## iridium monosilicide (IrSi) in Pnma, diffusion of interstitial fluorine, at rest F takes a site of Si and pushes that atom out, in the fastest direction, along [010]
PBEsol + harmonic transition-state theory on rescaled r2SCAN geometries and vibrations results
remark: not checked against measurements; the barrier along one axis is at rougher settings; one hop wasn't confirmed by a DFT saddle, so a barrier may be higher; most of the impurity would be trapped at vacancies, so a measured diffusivity would be lower
log10 of the diffusivity in m²/s (100 °C): -12.7
log10 of the diffusivity in m²/s (400 °C): -10.3
log10 of the diffusivity in m²/s (800 °C): -9.1
activation energy of diffusion (Arrhenius slope at 400 °C): 0.40 eV
log10 of the diffusion prefactor D0 in m²/s (400 °C): -7.2

## hafnium diboride (HfB2) in P6/mmm, diffusion of interstitial carbon, in the slowest direction, along [001]
RPBE + harmonic transition-state theory on rescaled r2SCAN geometries and vibrations results
remark: not checked against measurements; most of the impurity would be trapped at vacancies, so a measured diffusivity would be lower
log10 of the diffusivity in m²/s (100 °C): -34.1
log10 of the diffusivity in m²/s (400 °C): -21.5
log10 of the diffusivity in m²/s (800 °C): -15.6
activation energy of diffusion (Arrhenius slope at 400 °C): 2.09 eV
log10 of the diffusion prefactor D0 in m²/s (400 °C): -5.8

## Ni3Si in Pm-3m, He migration by the interstitial mechanism
r2SCAN+rVV10 + harmonic transition-state theory on rescaled r2SCAN geometries and vibrations results
remark: not checked against measurements; most of the impurity would be trapped at vacancies, so a measured diffusivity would be lower
log10 of the diffusivity in m²/s (100 °C): -12.4
log10 of the diffusivity in m²/s (400 °C): -9.5
log10 of the diffusivity in m²/s (800 °C): -8.1
activation energy of diffusion (Arrhenius slope at 400 °C): 0.49 eV
log10 of the diffusion prefactor D0 in m²/s (400 °C): -5.9

## tungsten mononitride (WN) in Pm-3m, diffusion of interstitial carbon, on the way C takes a site of N and pushes that atom out
RPBE + harmonic transition-state theory on rescaled r2SCAN geometries and vibrations results
remark: not checked against measurements; a lower path may have been missed; reaching this path from the most stable site may cost more
log10 of the diffusivity in m²/s (100 °C): -75.8
log10 of the diffusivity in m²/s (400 °C): -44.3
log10 of the diffusivity in m²/s (800 °C): -29.6
activation energy of diffusion (Arrhenius slope at 400 °C): 5.23 eV
log10 of the diffusion prefactor D0 in m²/s (400 °C): -5.1

## CoSi2 in Fm-3m, B migration by the interstitial mechanism, at rest B takes a site of Co and pushes that atom out
r2SCAN + harmonic transition-state theory results
remark: not checked against measurements; the lowest interstitial has a host atom off its site, which may take a high barrier to reach; in the undisturbed crystal it would dissolve less, bind to vacancies much more strongly and perhaps move faster; reaching this path from the most stable site may cost more
log10 of the diffusivity in m²/s (100 °C): -39.7
log10 of the diffusivity in m²/s (400 °C): -24.8
log10 of the diffusivity in m²/s (800 °C): -17.9
activation energy of diffusion (Arrhenius slope at 400 °C): 2.47 eV
log10 of the diffusion prefactor D0 in m²/s (400 °C): -6.3

## IrAl in Pm-3m, Ar migration by the interstitial mechanism
RPBE + harmonic transition-state theory on rescaled r2SCAN geometries and vibrations results
remark: not checked against measurements; the real crystal is probably full of vacancies, unlike this ideal one; the small cell strains the interstitial, raising its energy; the small cell strains the saddle, raising its energy; most of the impurity would be trapped at vacancies, so a measured diffusivity would be lower
log10 of the diffusivity in m²/s (100 °C): -11.1
log10 of the diffusivity in m²/s (400 °C): -9.3
log10 of the diffusivity in m²/s (800 °C): -8.4
activation energy of diffusion (Arrhenius slope at 400 °C): 0.31 eV
log10 of the diffusion prefactor D0 in m²/s (400 °C): -7.0

## AlCTa2 in P63/mmc, diffusion of interstitial chlorine, in the slowest direction, along [001]
PBEsol + harmonic transition-state theory on rescaled r2SCAN geometries and vibrations results
remark: not checked against measurements
log10 of the diffusivity in m²/s (100 °C): -87.9
log10 of the diffusivity in m²/s (400 °C): -51.3
log10 of the diffusivity in m²/s (800 °C): -34.4
activation energy of diffusion (Arrhenius slope at 400 °C): 6.07 eV
log10 of the diffusion prefactor D0 in m²/s (400 °C): -5.9

## zirconium diboride (ZrB2) in P6/mmm, diffusion of interstitial fluorine, in the fastest direction, within the (001) plane
r2SCAN + harmonic transition-state theory results
remark: not checked against measurements; most of the impurity would be trapped at vacancies, so a measured diffusivity would be lower
log10 of the diffusivity in m²/s (100 °C): -24.0
log10 of the diffusivity in m²/s (400 °C): -16.2
log10 of the diffusivity in m²/s (800 °C): -12.5
activation energy of diffusion (Arrhenius slope at 400 °C): 1.31 eV
log10 of the diffusion prefactor D0 in m²/s (400 °C): -6.3

## NiSi in Pnma, C migration by the interstitial mechanism, in the slowest direction, along [010]
PBEsol + harmonic transition-state theory on rescaled r2SCAN geometries and vibrations results
remark: not checked against measurements; one hop wasn't confirmed by a DFT saddle, so a barrier may be higher; reaching this path from the most stable site may cost more
log10 of the diffusivity in m²/s (100 °C): -18.7
log10 of the diffusivity in m²/s (400 °C): -13.2
log10 of the diffusivity in m²/s (800 °C): -10.7
activation energy of diffusion (Arrhenius slope at 400 °C): 0.91 eV
log10 of the diffusion prefactor D0 in m²/s (400 °C): -6.4

## molybdenum phosphide (MoP) in P-6m2, diffusion of interstitial fluorine, in the fastest direction, along [001]
r2SCAN+rVV10 + harmonic transition-state theory on rescaled r2SCAN geometries and vibrations results
remark: not checked against measurements
log10 of the diffusivity in m²/s (100 °C): -41.2
log10 of the diffusivity in m²/s (400 °C): -25.3
log10 of the diffusivity in m²/s (800 °C): -17.9
activation energy of diffusion (Arrhenius slope at 400 °C): 2.65 eV
log10 of the diffusion prefactor D0 in m²/s (400 °C): -5.4

## single N atom inserted into amorphous Ta50C25N25, mean over cells, no tunneling
PBEsol + harmonic transition-state theory on rescaled r2SCAN geometries and vibrations results
remark: not checked against measurements; a most stable site has a host atom moved to another place, and a lower one may have been missed; a cell of the glass isn't fully settled; the settled glass's own saddles weren't calculated, which makes the barrier unsure; leaves out a cell with no converged saddle; exchange with the host's own atoms wasn't searched, and may be easier; for H in metallic glasses such barriers are mostly above the measured ones; a learned potential made the glass; may be off by several orders of magnitude
log10 of the diffusivity in m²/s (25 °C): -61.8
log10 of the diffusivity in m²/s (100 °C): -50.7
log10 of the diffusivity in m²/s (400 °C): -31.0

## ditantalum nitride (Ta2N) in P-31m, diffusion of interstitial carbon, at rest C takes a site of N and pushes that atom out, in the slowest direction, along [001]
r2SCAN+rVV10 + harmonic transition-state theory on rescaled r2SCAN geometries and vibrations results
remark: not checked against measurements; the lowest interstitial has a host atom off its site, which may take a high barrier to reach; in the undisturbed crystal it would dissolve less, bind to vacancies more strongly and perhaps move faster; reaching this path from the most stable site may cost more
log10 of the diffusivity in m²/s (100 °C): -57.2
log10 of the diffusivity in m²/s (400 °C): -34.4
log10 of the diffusivity in m²/s (800 °C): -23.9
activation energy of diffusion (Arrhenius slope at 400 °C): 3.78 eV
log10 of the diffusion prefactor D0 in m²/s (400 °C): -6.1